Calculated properties

Formula & Space group & Functional & Result \\
\hline
Lu$_3$MnPd$_8$Sn$_4$ & Pm-3m, No. 221 & a learned potential, quasi-harmonic to first order, on a structure that the potential relaxed and DFT didn't & thermal expansion coefficient along the c axis at 300 K from a machine-learned potential 16.2 ×10⁻⁶ K⁻¹ \\
CsCuO$_2$ & Cmcm, No. 63 & r2SCAN+rVV10 & formation energy per atom -1.16 eV per atom \\
LaY3 & Cmcm & PBEsol & ρ 5.22 g cm⁻³; D(E$_F$) 1.81 per eV per atom \\
Br$_2$ClK & P2$_1$/m, No. 11 & DD-RSH-CAM with spin-orbit coupling & theoretical E$_g$ 3.98 eV \\